formula & system & method & theoretical minimum direct band gap [eV] \\
\hline
Pb2SnS3 & (100) thin film, around 8 Å thick, {110} surface in the parent cubic setting, substitutional Zn on the outermost Pb sites & HISS+SOC & 1.452 \\